Within PET-OMat-S (machine-learned potential), orthorhombic Hg1 Mg3 Se2 Te2 (Cmm2) is found to have an incompressibility of 38 GPa.